Calculated properties

1. CaPd4In2, (100)-oriented film, thickness t ≈ 12 Å (ordered-cell indices), Sr substitution at the outermost Ca sites: PBEsol work function Φ 3.41 eV
2. Sn3S4Se2, nanosheet: r2SCAN ionization potential (IP) 6.54 eV
3. ordered Ba0.5Sr0.5La4Mg [I4/mmm, #139]: PBEsol average volume per atom 35.3 Å³ per atom
4. MgLaPdSi2 [I-4m2, #119], Sn replacing Si (Sn(Si)), 1/10 substitution: PBEsol DOS within ~0.4 eV of EF 0.265 states/eV per atom
5. Nb2RuIr9 [P4/mmm], neutral Ru-on-Nb antisite, 48-atom cell: HSE06 DOS within ~0.4 eV of EF 0.542 states/eV per atom
6. MgHf2O5 (001) surface [Cmcm, #63], film 15.5 angstroms in thickness: PBEsol electron affinity χ 1.75 eV
7. MoPtNi2 [Pnma]: PBEsol DOS within ~0.4 eV of EF 0.793 states/eV per atom
8. BaVNiAs2 [I-4m2, #119]: PBEsol c13 54.07 GPa, c33 93.59 GPa, c44 40.32 GPa, largest local magnetic moment (spin contribution) 1.060 μB, Poisson's ratio νH in the Hill approximation 0.276, polycrystalline longitudinal sound velocity 4.372 km s⁻¹